Simulation summary

Formula; Symmetry; Case; Functional; ΔE_f [eV]
Ge5SiN8; R-3m; neutral O interstitial, 28-atom cell, from the pure elements; SevenNet-l3i5 (machine-learned potential); 1.96
GaAl3As4; P2/m; neutral vacant Al site (VAl) (site 1 of 3), 32-atom host supercell, chemical potentials taken from the elemental phases; PET-MAD-S 1.6 (machine-learned potential); 1.28